Calculated properties

aniline adsorbed on fluorinated MgO(111), with 13.1 bridging F per nm² (coverage 1.09 per nm², intact) was studied in r2SCAN+rVV10, where its min. nonbonded d(C···Mg), C in adsorbate, Mg in surface equals 3.76 Å.